{"compound": "Sr2CrO3H", "space_group": "Immm", "method": "PBEsol+DMFT", "remark": "not the ground state", "largest screened d-shell local moment in the paramagnetic phase [Bohr magnetons]": 2.991, "largest instantaneous d-electron local moment [Bohr magnetons]": 3.160}
{"compound": "NaPbCoH6", "space_group": "F-43m", "method": "DFT (PBEsol)", "remark": "without LO-TO splitting", "highest phonon wavenumber at q = 0 (without LO–TO splitting) [cm⁻¹]": 1810}
{"compound": "NbSnS4 (niobium tin sulfide)", "space_group": "C2/m", "method": "PET-MAD-S 1.6 (machine-learned potential)", "remark": "doubtful: it includes the strain energy of another functional's geometry", "ΔEf [eV/atom]": -0.81}
{"compound": "K3AuS2", "space_group": "R32", "method": "DFT-LDA", "V/N [Å3/atom]": 36.9}
{"compound": "Zr3As4 (zirconium arsenide)", "space_group": "I-43d", "method": "r2SCAN meta-GGA", "lattice parameter a [angstrom]": 8.167, "calculated density [g/cm^3]": 6.990, "average nearest-neighbor distance [angstrom]": 2.788, "min. As–1NN distance [angstrom]": 2.788, "maximum distance from As to its first-shell neighbors [angstrom]": 3.078}
{"compound": "SrLa2PbO6 (strontium lanthanum lead oxide)", "space_group": "R-3", "method": "DFT (PBEsol)", "elastic-constant Debye temperature TD [K]": 326.3}
{"compound": "NbMo3CN3", "space_group": "P3m1", "system": "+2.4% biaxial strain in the (0001) plane, other dimensions held", "method": "r2SCAN meta-GGA", "N(E) within ~0.2 eV of EF [states/eV per atom]": 0.342, "half-trace of the in-plane stress tensor (compression negative) [GPa]": 16.69}
{"compound": "Hg2S3SeZn2", "space_group": "R3m", "method": "Stillinger-Weber (force field)", "V/N [Å3/atom]": 23.3}
{"compound": "Ga4SnSe8 (gallium tin selenide)", "space_group": "R3m", "method": "r2SCAN meta-GGA", "ΔEf [eV/atom]": -0.51}
{"compound": "CdGa2HfO6 (cadmium gallium hafnium oxide)", "space_group": "P-6m2", "method": "HSE06 hybrid DFT", "remark": "doubtful: it includes the strain energy of another functional's geometry", "ΔEf [eV/atom]": -1.74}
{"compound": "intermetallic Ta4FeIr3", "space_group": "I4/mmm", "method": "r2SCAN meta-GGA", "C33 [GPa]": 451.2, "C44 [GPa]": 107.3, "VRH Poisson's ratio": 0.367, "longitudinal sound speed in the polycrystalline material [km/s]": 4.619, "isotropic aggregate VS [km/s]": 2.114, "elastic-constant Debye temperature TD [K]": 284.8}
{"compound": "disilicon dinitride oxide (Si2N2O)", "space_group": "Cmc21", "method": "DFT (PBEsol)", "maximum zone-centre vibrational frequency of the computational cell [cm⁻¹]": 1059}
{"compound": "Sr3Bi2Te6 (strontium bismuth telluride)", "space_group": "R-3m", "method": "HSE06+D3", "calculated density [g/cm^3]": 6.084, "average nearest-neighbor distance [angstrom]": 3.215, "lattice parameter a [angstrom]": 4.562, "lattice parameter c [angstrom]": 65.71, "average distance from the Te site to the atoms in its nearest-neighbour shell [angstrom]": 3.253}
{"compound": "As3Co2Fe2PPd4", "space_group": "Fmm2", "method": "HSEsol", "calculated Eg [eV]": 0.00}
{"compound": "VWTi2C4 (vanadium tungsten titanium carbide)", "space_group": "R-3m", "method": "vdW-DF3-opt2", "N(E) within ~0.2 eV of EF [states/eV per atom]": 0.392}
{"compound": "intermetallic CoSn4", "space_group": "Ccce", "system": "at the lattice parameters of AuSn4", "method": "HISS", "N(E) within ~0.2 eV of EF [states/eV per atom]": 0.456}